Computed values

(cyclopentadienyl)trimethoxohafnium adsorbed on a full inhibitor layer of (dimethylamino)trimethylsilane (bound by SiMe3(NMe2) + H* → SiC3H9* + C2H7N; 2.8 per nm²), less one molecule per cell, on amorphous SiO2 with 4.1 OH/nm² (1.45 nm² slab cell, gas phase at 10 Pa) was studied in transition-state theory on r2SCAN+rVV10 (remark: not checked against measurements; one patch of a glass that a learned potential made; the slab has a lower form; with estimated vibrations), where its log10 of the equilibrium fractional coverage by the intact molecule, ignoring reactions (250 °C) equals -8.1.